Q: What does RPBE give for a Si dangling bond (backed by two Si and one O) near the interface of SiO2 on Si(001) (1.2 Å into the Si from interface 1, total charge 0, reaction: Si-F + H2O → Si-OH + HF) (remark: one path at one site in one model; not checked against measurements)?
A: The energy of the initial state relative to the neutral passivated site alone and H2O in the gas is -0.14 eV, the energy of the transition state relative to the neutral passivated site alone and H2O in the gas is 1.69 eV and the energy of the final state relative to the neutral passivated site alone and H2O in the gas is 0.62 eV.